## Ba4AgZn (P4/mmm), Cd substituting for Zn, 1 in 4
HSE06 results
mean density of states in a window of roughly ±0.4 eV centred on E_F: 0.920 states/eV per atom

## Y2Nb3C4 (C2/m)
r2SCAN+SOC results
mean density of states in a window of roughly ±0.4 eV centred on E_F: 0.317 states/eV per atom